First-principles data

## LuFeO3 orthoferrite
r2SCAN+D4 results
remark: in its own antiferromagnetic order
total magnetic moment per atom: 0.0 μB/atom
lab value: saturation moment per atom 0.0108 μB (orthoferrite, in a saturating field, weak ferromagnetic moment of canted antiferromagnet)

## pyrite-type SiP2 (space group Pa-3)
r2SCANh results
formation energy: -0.1 eV atom⁻¹